Simulation summary

With r2SCAN, we obtain for the zirconium–magnesium complex (Zr_Al–Mg_Al) in α-Al₂O₃ (R3̄c) (charge state 0) (remark: such values missed their lab check, which had only other elements) an initial-state Al 2p core-level binding energy shift relative to the pristine crystal for an atom 2.7 Å from the defect center of -0.12 eV, an initial-state Al 2p core-level binding energy shift relative to the pristine crystal for an atom 2.9 Å from the defect center of 0.08 eV, an initial-state Al 2p BE shift vs. pristine bulk (one atom at 3.6 Å from the defect center, lower-valued of 2 distinct environments there) of -0.16 eV, an initial-state Al 2p core-level binding energy shift relative to the pristine crystal for an atom 3.6 Å from the defect center (higher value of 2 inequivalent site types at that distance) of -0.10 eV and an initial-state Al 2p core-level binding energy shift relative to the pristine crystal for an atom 4.5 Å from the defect center of -0.21 eV. With r2SCAN, we obtain for the hydrogen–scandium complex (Hᵢ–Sc_Al) in wurtzite AlN (P6₃mc) (charge state -1) (remark: such values missed their lab check, which had only other elements) an Al 2p core-electron binding energy shift ΔCEBE referenced to defect-free bulk (initial-state model, mean of 2 atoms at a distance of 2.3 Å from the defect centre) of -0.65 eV, an Al 2p core-electron binding energy shift ΔCEBE referenced to defect-free bulk (initial-state model, mean of 2 atoms at a distance of 2.7 Å from the defect centre) of -0.44 eV, an initial-state Al 2p core-level binding energy shift relative to the pristine crystal for an atom 3.2 Å from the defect center of -0.54 eV and an initial-state Al 2p core-level binding energy shift relative to the pristine crystal for an atom 3.5 Å from the defect center of -0.41 eV. With r2SCAN, we obtain for the nitrogen–fluorine complex (N_O–F_O) in rhombohedral AlLaO₃ (R3̄c) (charge state 0) (remark: such values missed their lab check, which had only other elements) an initial-state Al 2p core-level binding energy shift relative to the pristine crystal for an atom 1.4 Å from the defect center of -0.14 eV, an initial-state La 3d BE shift vs. pristine bulk (one atom at 2.3 Å from the defect center, lower-valued of 2 distinct environments there) of -0.19 eV, an initial-state La 3d core-level binding energy shift relative to the pristine crystal for an atom 2.3 Å from the defect center (higher value of 2 inequivalent site types at that distance) of 0.02 eV, an initial-state Al 2p core-level binding energy shift relative to the pristine crystal for an atom 3.0 Å from the defect center of -0.32 eV, an initial-state Al 2p core-level binding energy shift relative to the pristine crystal for an atom 3.1 Å from the defect center of 0.28 eV and an initial-state La 3d BE shift vs. pristine bulk (one atom at 3.5 Å from the defect center, lower-valued of 2 distinct environments there) of -0.27 eV.